DD-PBE0 on HSE06 geometries gives N on O's site next to Y on Zr's site in monoclinic ZrO2 [P21/c] (charge -1, spin 1/2, on the O site with 4 Zr at a mean 2.21 Å, about C1 symmetry, nucleus: Zr with 6 O at 2.07 to 2.25 Å and 1 N at 2.25 Å, 2.25 Å from the atom with the most spin) (remark: this charge is never the stable one; the isotropic part lacks core polarization) a Zr-91 spin-dipolar hyperfine constant A_dip (A∥ = A_iso + 2A_dip) of 0.71 MHz.